Calculated properties

Compound  Symmetry  System  Theory  Result
ordered Mg₀.₇₅Zn₀.₂₅O  C2/m  -  HSE06  calculated direct band gap 5.632 eV
Mg4RhCd  P4/mmm  -  AM05  DOS within ~0.2 eV of EF 0.332 states/eV per atom
SrAuZn  Imma  in the SrRhZn lattice  r2SCAN  e-ph coupling constant 0.505; 300 K electron mean free path 6.244 nm
Zn2GeSeS3  Cm  -  PBEsol  static εr 9.5